DFT results

AlGaNAs in P3m1, No. 156, +1.2% uniaxial strain along [11-20] by MACE-MPA-0 (machine-learned potential) => energy relative to the unstrained cell 0.724 meV/atom, uniaxial stress, positive in tension 1.211 GPa
PdPtSe2S2 in P-1, No. 2 by rev-vdW-DF2 => energy of formation -0.30 eV per atom
In3Au in P63/mmc, No. 194 by GGA-PBE => density of states within about 0.2 eV of the Fermi level 0.388 states/eV per atom
Ti3PbBa2O9 in P-3m1, No. 164 by r2SCAN+rVV10 => volume 12.4 Å³ per atom